Within r2SCAN+rVV10, the band of the antisymmetric Si-O stretch of O bonded to two Si (one mode per cell) at the reacting site after the step O-H* + SiH2I2 → O-SiH2I* + HI on amorphous SiO2 with 4.1 OH/nm² (1.5 nm² cell) (remark: such values missed their lab check in r2SCAN+rVV10; one small patch, and a learned potential made the glass; the product may have lower forms) is found to have an ω_harm of 1141 1/cm and a harmonic wavenumber with deuterium substituted for hydrogen of 1136 1/cm. The band of the symmetric Si-Cl stretch of Cl bonded to Si (mixed with the motion of the slab's own bonds; Si-Si stretch of Si bonded to three Cl and Si; one mode per cell) at the reacting site after the step Si-H* + SiCl4 → Si-SiCl3* + HCl on H/Si(100)-(2×1) at 1 ML coverage (one H on each dimerized Si) (1.2 nm² cell) was studied in r2SCAN+rVV10 (remark: the product may have lower forms; less sure, as it couples to atoms that were held), where its ω_harm equals 393 1/cm and its harmonic wavenumber with deuterium substituted for hydrogen equals 393 1/cm.